[RPBE-D3//r²SCAN+rVV10] SiH2(NEt2)2 adsorbed on bare monoclinic ZrO2(-111), intact molecule, surface coverage 0.75 nm^-2 (remark: not checked against measurements): adsorption energy (negative if bound) = -1.61 eV
[r²SCAN+rVV10] SiH3(NiPr2)/Si(100)-(2×1)-Cl (one Cl bonded to each dimer atom), intact molecule, surface coverage 0.85 nm^-2 (remark: not checked against measurements): adsorption energy (negative if bound) = -0.43 eV
[r²SCAN+rVV10//rev-vdW-DF2] CO2 adsorbed on O-precovered Rh(211) with 15.0 O atoms per nm², surface cell area 1.07 nm² (remark: the same calculation in rev-vdW-DF2 missed its lab check on clean surfaces; the surface itself rearranges; the search may have missed a lower arrangement of the layer; the slab's lower magnetic state isn't used): adsorption energy (negative if bound) = -0.30 eV
[ωB97M-V//r²SCAN+rVV10] hexafluoroacetylacetone (enol) adsorbed on hydroxylated α-Al2O3(0001), with 15.3 bridging OH per nm², intact molecule, surface coverage 0.73 nm^-2 (remark: not checked against measurements; at best metastable, as a reacted form is lower in r2SCAN+rVV10): adsorption energy (negative if bound) = -0.89 eV